Simulation summary

| crystal | space group | system | theory | remark | calculated band gap [eV] | experimental value |
|---|---|---|---|---|---|---|
| O6 Si2 Ti1 | C2, monoclinic | - | rSCAN | - | 4.75 | - |
| C1 Si1 | P4₂/mnm, tetragonal | -3% [100] uniaxial strain | LDA | - | 1.88 | unstrained C1 Si1 (4H, P63mc): band gap 3.2 eV (300 K) |
| Be1 Hg3 S2 Te2 | R3m, rhombohedral | with the lattice vectors of BeCd₃S₂Te₂ | HSE06 | - | 0.00 | - |
| Cd2 Hf1 O6 Sn1 | R3, rhombohedral | +3% biaxial strain in (0001), no Poisson relaxation | HSE06 | - | 3.17 | - |
| In1 N1 Nd3 | Pm-3m, cubic | - | r2SCAN | - | 0.00 | - |
| AgSc2AsSe2 | I-4m2 | +1% uniaxial strain along [100] | DD-r2SCANH | - | 2.13 | - |
| Se2 Te1 | R-3m, rhombohedral | +1.5% [1-100] uniaxial strain | r2SCANh | doubtful | 0.43 | - |
| KNaSbH | P3m1 | - | r2SCAN | - | 1.31 | - |
| Cd1 Cs1 K1 O2 | C2/m, monoclinic | - | HSE06 | - | 2.55 | - |
| Pb1 Sn1 | Pmna, orthorhombic | - | LDA | - | 0.00 | - |
| CsClF6 | R-3m | +1% uniaxial strain along [11-20] | HISS | - | 5.20 | - |
| ordered Zn₀.₂₅Hg₀.₇₅Se₀.₂₅Te₀.₇₅ | R3m, rhombohedral | - | r2SCAN+SOC | doubtful: the gap is so narrow that the bands may be crossed or inverted | 0.03 | - |
| Ag1 Pd4 Sr1 | F-43m, cubic | - | r2SCAN+SOC | - | 0.00 | - |
| Cl6 Cs1 In1 Pb1 | P312, trigonal | uniaxial ε_[11-20] = -2.4%, ε_⊥ = 0 | MS1 | - | 3.86 | - |
| Br2 La1 | R3m, rhombohedral | +1.2% isotropic strain within the (0001) plane | HSE06+D3(BJ) | - | 0.00 | - |
| Mg1 P1 | I4/mmm, tetragonal | - | HSE06 | - | 0.69 | - |
| Pd4 S1 | P-42₁c, tetragonal | +3.6% [100] uniaxial strain | mBEEF | - | 0.00 | - |
| Al2 Ca2 O5 | Ima2, orthorhombic | - | DD-r2SCANH | - | 6.96 | - |
| Al1 Ca2 F8 | C2/m, monoclinic | [100], [010] shear strain component = +1.5% | r2SCAN+D3(BJ) | - | 0.00 | - |
| B1 Ga1 In4 P6 | C222, orthorhombic | with the lattice vectors of In₄GaBAs₆ | HSE06 | - | 0.80 | - |
| Br6 In1 Y1 | C2, monoclinic | - | HSE06+D3 | - | 3.89 | - |
| As1 Ga4 N1 P2 | Cm, monoclinic | +2.4% isotropic strain within the (001) plane | vdW-DF-cx | - | 0.00 | - |
| ordered Sc₀.₅Al₀.₅N | P4mm, tetragonal | - | PBEsol | - | 0.17 | - |
| Cd2HgZnS4 | R3m | +3% uniaxial strain along [1-100] | evGW0@r2SCAN | - | 1.48 | - |